Computed values

r2SCAN+rVV10 predicts that rocksalt lead telluride in Fm3̄m has a D_calc of 8.13 g/cm^3 and a cohesive energy (E_coh) of 3.29 eV atom⁻¹. In experiments on PbTe (Fm-3m), the density is 8.16 g/cm³ (given as specific gravity) and the cohesive energy is 465 kJ/mol (heats of formation).

VASP (RPBE) predicts that the Cu overlayer on Ir(111) at a temperature of 110 °C has a d-band center relative to the Fermi level of -2.10 eV, a lowest second-layer exchange energy of 0.69 eV, a CO–metal stretching vibration frequency in the atop geometry of 399 cm^-1 and a CO coverage θ of 0.007 ML.

r2SCAN+rVV10 predicts that YSnI in R3̄m has a cell volume per atom of 32.6 Å³ per atom.

r2SCAN+rVV10 gives Ba₃Te₄I₂ in C2/c a D_calc of 5.20 g/cm^3 and a cohesive energy (E_coh) of 3.79 eV atom⁻¹.